Simulation summary

[r2SCAN+rVV10] amorphous Si40O70 (SiOₓ, x = 1.75), one Ar atom, saddle point at a single cell's diffusion bottleneck, in an Si7O6 ring, centered 2.44 Å from the closest atom of the guest-free glass, closest contact d(Ar–O) = 2.71 Å (remark: the glass is a bond-switching model): Ar Bader charge = -0.01 e, maximum displacement magnitude among the glass matrix atoms = 0.28 Å, strain energy of the glass network = 0.21 eV
[r2SCAN+rVV10] fluorinated silica glass (SiOF) at 7 at.% F (simulated as Si36F8O68), one Ar atom, static geometry at the minimum-energy site of one simulation cell, centre 3.35 Å from the closest atom of the guest-free glass, closest contact Ar···O = 3.36 Å (remark: the glass is a bond-switching model): Ar Bader charge = 0.00 e, maximum displacement magnitude among the glass matrix atoms = 0.01 Å, strain energy of the glass network = 0.00 eV